Calculated properties

We ran DFT (r2SCAN) on a Zn atom (bonded to 4 O; 3.77 Å from the defect) at an O vacancy (charge 0; the missing O was bonded to 1 Ga and 3 Zn; nearest metals Zn at 1.5 Å, Ga at 1.6 Å, Zn at 2.0 Å, Zn at 2.7 Å and Zn at 3.5 Å) in amorphous In-Ga-Zn-O (In:Ga:Zn = 1:3:6) (remark: such values missed their lab check; a learned potential made the glass) and found that its quadrupole coupling C_Q of ⁶⁷Zn is 24.7 MHz and its field-gradient asymmetry η is 0.09.
We ran DFT (r2SCAN) on a Zn atom (bonded to 4 O; 3.10 Å from the defect) at an O vacancy with one H 4.8 Å away (charge -1; as H on metal; the missing O was bonded to 1 In and 2 Zn; the metals nearest to the vacant site are In at 1.4 Å, Zn at 2.0 Å, Zn at 2.5 Å, Zn at 3.1 Å and Zn at 3.3 Å) in amorphous In-Ga-Zn-O (In:Ga:Zn = 1:1:2) (remark: such values missed their lab check; a learned potential made the glass; metals trap two of the electrons, and in HSE06 such forms are almost never as stable as charge +1) and found that its quadrupole coupling C_Q of ⁶⁷Zn is -20.6 MHz and its field-gradient asymmetry η is 0.33.
We ran LAK on r2SCAN geometries on a Zn atom (bonded to 4 O; 3.23 Å from the defect) at an O vacancy with one H 2.2 Å away (charge -1; as H on metal; the missing O was bonded to 2 In and 1 Zn; the metals nearest to the vacant site are In at 1.6 Å, In at 1.8 Å, Zn at 2.3 Å, In at 3.2 Å and In at 3.3 Å) in amorphous In-Zn oxide (In:Zn = 1:1) (remark: such values missed their lab check; a learned potential made the glass; the structure isn't a minimum in HSE06; it may ionize in a larger cell; metals trap two of the electrons, and in HSE06 such forms are almost never as stable as charge +1) and found that its quadrupole coupling C_Q of ⁶⁷Zn is 30.0 MHz.
When a Zn atom (bonded to 4 O; 1.92 Å from the defect) at an O vacancy (charge 0; the missing O was bonded to 2 In and 2 Zn; nearest metals In at 1.7 Å, Zn at 1.9 Å, Zn at 2.1 Å, In at 2.9 Å and Zn at 3.2 Å) in amorphous In-Zn-O with In:Zn = 1:5 is calculated with LAK on r2SCAN geometries (remark: such values missed their lab check; a learned potential made the glass; it may ionize in a larger cell), the quadrupole coupling C_Q of ⁶⁷Zn is 22.0 MHz.
When a Zn atom (bonded to 4 O; to 5 O without the defect; 2.29 Å from the defect) at an O vacancy (charge +2; the missing O was bonded to 1 In, 1 Ga and 2 Zn; nearest metals In at 2.2 Å, Zn at 2.3 Å, Ga at 2.5 Å, Zn at 2.6 Å and In at 3.6 Å) in amorphous In-Ga-Zn oxide (In:Ga:Zn = 3:2:1) is calculated with HSE06 on r2SCAN geometries (remark: such values missed their lab check; a learned potential made the glass; includes a lasting rearrangement of the glass), the quadrupole coupling C_Q of ⁶⁷Zn is 18.3 MHz.
We ran HSE06 on r2SCAN geometries on a Zn atom (bonded to 3 O; to 4 O without the defect; 2.69 Å from the defect) at an O vacancy (charge 0; the missing O was bonded to 2 Ga and 1 Zn; nearest metals Ga at 1.2 Å, Ga at 1.5 Å, Zn at 2.7 Å, Ga at 3.5 Å and Zn at 3.6 Å) in amorphous Ga-Zn oxide (Ga:Zn = 2:1) (remark: such values missed their lab check; a learned potential made the glass; includes a lasting rearrangement of the glass) and found that its quadrupole coupling C_Q of ⁶⁷Zn is 50.2 MHz.
We ran LAK on r2SCAN geometries on a Zn atom (bonded to 4 O; 3.89 Å from the defect) at an O vacancy holding one H (charge +1; as H on metal; the missing O was bonded to 1 In and 3 Zn; nearest metals Zn at 1.8 Å, In at 2.1 Å, Zn at 2.5 Å, Zn at 2.6 Å and Zn at 2.9 Å) in amorphous In-Zn-O with In:Zn = 1:3 (remark: such values missed their lab check; a learned potential made the glass) and found that its quadrupole coupling C_Q of ⁶⁷Zn is 14.9 MHz.
When a Zn atom (bonded to 4 O; 2.76 Å from the defect) at interstitial H (charge +1; as a hydroxyl; nearest metals Ga at 2.5 Å, Ga at 2.5 Å, Zn at 2.6 Å, In at 2.7 Å and In at 2.7 Å) in amorphous In-Ga-Zn oxide (In:Ga:Zn = 2:1:2) is calculated with DFT (r2SCAN) (remark: such values missed their lab check; a learned potential made the glass; includes a lasting rearrangement of the glass), the quadrupole coupling C_Q of ⁶⁷Zn is 13.8 MHz and the field-gradient asymmetry η is 0.81.
We ran HSE06 on r2SCAN geometries on a Zn atom (bonded to 4 O; 3.84 Å from the defect) at interstitial H (charge -1; as a hydroxyl; nearest metals Zn at 2.3 Å, Zn at 2.5 Å, Zn at 2.8 Å, Zn at 3.0 Å and Zn at 3.4 Å) in amorphous Ga-Zn-O with Ga:Zn = 1:5 (remark: such values missed their lab check; a learned potential made the glass; metals trap two of the electrons, and in HSE06 such forms are almost never as stable as charge +1; includes a lasting rearrangement of the glass) and found that its quadrupole coupling C_Q of ⁶⁷Zn is 20.3 MHz.
We ran LAK on r2SCAN geometries on a Zn atom (bonded to 4 O; 2.34 Å from the defect) at an O vacancy with one H 2.3 Å away (charge -1; as H on metal; the missing O was bonded to 1 In and 2 Ga; the metals nearest to the vacant site are Ga at 1.5 Å, Zn at 1.6 Å, Zn at 2.3 Å, Ga at 2.5 Å and Ga at 3.0 Å) in InGaZnO4 with an amorphous structure (remark: such values missed their lab check; a learned potential made the glass; metals trap two of the electrons, and in HSE06 such forms are almost never as stable as charge +1; the sign means little, as η is near 1) and found that its quadrupole coupling C_Q of ⁶⁷Zn is 30.5 MHz.
When a Zn atom (bonded to 4 O; 2.63 Å from the defect) at interstitial H (charge -1; as a hydroxyl; nearest metals Zn at 2.5 Å, Zn at 2.6 Å, Zn at 2.6 Å, Ga at 2.7 Å and In at 2.7 Å) in amorphous In-Ga-Zn oxide (In:Ga:Zn = 2:1:3) is calculated with HSE06 on r2SCAN geometries (remark: such values missed their lab check; a learned potential made the glass; it may ionize in a larger cell; metals trap two of the electrons, and in HSE06 such forms are almost never as stable as charge +1), the quadrupole coupling C_Q of ⁶⁷Zn is 12.9 MHz.
We ran HSE06 on r2SCAN geometries on a Zn atom (bonded to 4 O; 3.83 Å from the defect) at an O vacancy holding one H (charge +1; as H on metal; the missing O was bonded to 3 Ga; nearest metals Ga at 1.8 Å, Ga at 1.9 Å, Ga at 2.5 Å, Zn at 3.4 Å and Zn at 3.6 Å) in amorphous Ga-Zn-O with Ga:Zn = 1:2 (remark: such values missed their lab check; a learned potential made the glass; includes a lasting rearrangement of the glass) and found that its quadrupole coupling C_Q of ⁶⁷Zn is 28.2 MHz.